DFT results

Substitutional nitrogen on the oxygen site in cuprite copper(I) oxide (ground-state structure at each charge state q) was studied in HSE06 (remark: not checked against measurements), where its relaxation volume for q = +1, EF at the VBM equals -1.6 Å3 and its V_rel (q = +1, EF = CBM) equals 2.3 Å3. Within r2SCAN+rVV10, 2H-MoTe2 (monolayer, free-standing), defect: adjacent V_Mo + V_Te (remark: not checked against measurements) is found to have a formation energy when neutral (from bcc Mo and solid Te) of 4.63 eV, an E_f (q = 0, Mo-rich) of 4.30 eV and an E_f (q = 0, Te-rich) of 3.96 eV.